First-principles data

DFT-PBEsol run on SnPbFeTaO6 [F-43m] (remark: not the ground state) finished: E_form = -1.76 eV per atom
WC run on Ca3Ag3AsP2 [P-62m] (remark: doubtful: it includes the strain energy of another functional's geometry) finished: E_form = -0.86 eV per atom
r2SCAN+rVV10 run on GeSnSiN4 [Cm] (remark: doubtful: it includes the strain energy of another functional's geometry) finished: E_form = -0.33 eV per atom
DFT (LDA) run on Ga6NP2As3 [Cm] finished: E_form = -0.28 eV per atom
DFT-PBE run on YZnAsO [P4/nmm] finished: E_form = -1.83 eV per atom
PET-OMAD-S (machine-learned potential) run on TaWMo [Fmm2] finished: E_form = -0.06 eV per atom
DFT (r2SCAN) run on LaYCl6 [P-6] (remark: doubtful: it includes the strain energy of another functional's geometry) finished: E_form = -2.69 eV per atom
DFT (LDA) run on Ta12SnGeSi2 [Fm-3] (remark: doubtful: it includes the strain energy of another functional's geometry) finished: E_form = -0.19 eV per atom